trigonal ordered Sc0.25Ga0.25Al0.5N (P3m1) was studied in DFT-PBE, where its direction-averaged hole mass mh (harmonic mean) equals 0.831 m_e. ScAl3N4 (Cm) (on the lattice of GaAl3N4) was studied in DFT-PBEsol (remark: doubtful), where its direction-averaged hole mass mh (harmonic mean) equals 4.018 m_e. HfSiO4 (P-3m1) was studied in DFT (LDA), where its direction-averaged hole mass mh (harmonic mean) equals 1.337 m_e. As measured, unstrained O2 Ti1 (anatase, I41/amd) has a hole mass of 0.8 m_e. Within DFT-PBEsol, cubic O2 Ti1 (Fm-3m) (same cell size and shape as ZrO2) is found to have a direction-averaged hole mass mh (harmonic mean) of 0.568 m_e. Within DFT (LDA), monoclinic Al6 As1 Sb5 (Pm) (uniaxial strain ∥ [100]: +1.5%) is found to have a direction-averaged hole mass mh (harmonic mean) of 0.171 m_e. Within DFT-PBE, wurtzite-derived ZnSiN2 is found to have a direction-averaged hole mass mh (harmonic mean) of 1.176 m_e. Within DFT-PBE, trigonal Mg1 O3 Zn2 (P3m1) (at 4 gigapascals) is found to have a direction-averaged hole mass mh (harmonic mean) of 0.644 m_e. monoclinic Ga1 In1 O3 (Cm) (uniaxial strain ∥ [010]: -3.6%) was studied in DFT (r2SCAN), where its direction-averaged hole mass mh (harmonic mean) equals 3.857 m_e. Within DFT-PBEsol, GeSi5N8 (I-4) (+2% biaxial strain in the (110) plane) (remark: doubtful) is found to have a direction-averaged hole mass mh (harmonic mean) of 1.310 m_e. Within r2SCAN+D3(BJ), monoclinic Ca1 Cd2 Cl8 Mg1 (P2/m) (remark: doubtful) is found to have a direction-averaged hole mass mh (harmonic mean) of 1.603 m_e. Within DFT (r2SCAN), orthorhombic Ca1 F6 Sr2 (Immm) (at 5 gigapascals) (remark: doubtful) is found to have a direction-averaged hole mass mh (harmonic mean) of 2.431 m_e. trigonal ordered Mg0.5Cd0.5Te (P3m1) (under biaxial strain of +0.75% in the (0001) plane) was studied in PBE+SOC, where its direction-averaged hole mass mh (harmonic mean) equals 0.292 m_e.